Computed values

Sn2YCa (Amm2, orthorhombic)
functional: TPSS
formation enthalpy: -0.75 eV/atom

Zn3LiBa4Ge4 (I-42m, tetragonal)
functional: DFT-r2SCAN
lowest optical phonon frequency at Γ (imaginary shown as negative): 58.32 cm^-1

Ni5MnPtFe (P4/mmm, tetragonal)
functional: DFT-r2SCAN
remark: without LO-TO splitting
top zone-centre optical mode: 283 cm^-1

GaZnBa (P63/mmc, hexagonal)
functional: PET-OMat-S (machine-learned potential)
Hill shear modulus: 12.06 GPa
VRH-averaged elastic modulus E: 32.10 GPa
elastic stiffness constant C11: 53.18 GPa
elastic stiffness constant C12: 30.75 GPa
elastic stiffness constant C13: 22.21 GPa
elastic stiffness constant C33: 37.46 GPa

Cu3Au3As2 (Fmmm)
functional: optB88-vdW
remark: doubtful: the cell and its end members may not have kept one structure
mixing enthalpy with respect to Pm-3m Cu3As and Pm-3m Au3As: -7.780 meV/atom

Sn4Fe2Ir2CaSr (C222, orthorhombic)
functional: MS-B86bl
remark: not the ground state
net magnetization: 0.52 μB per atom

ScMoSnN (P-6m2)
functional: SevenNet-0 (machine-learned potential)
elastic stiffness constant C44: 48.06 GPa
Voigt-Reuss-Hill Poisson ratio ν_VRH: 0.375
polycrystalline longitudinal sound velocity: 5.759 km/s
transverse acoustic velocity vT in polycrystalline form: 2.573 km/s
Debye temperature from elastic constants: 347.1 K

NbLi3Se2Te2 (Cmm2, orthorhombic)
functional: DD-r2SCANH
computed energy band gap: 3.42 eV